Simulation summary

Compound & Space group & Theory & Remark & ΔE$_{mix}$ vs. I$\bar{4}$2d BaSnN$_{2}$ and I$\bar{4}$2d SrSnN$_{2}$ [meV per atom] \\
\hline
ordered Ba$_{0.5}$Sr$_{0.5}$SnN$_{2}$ & I$\bar{4}$, tetragonal & PBEsol+D3(BJ)-ATM & doubtful: the cell and its end members may not have kept one structure & 10.71 \\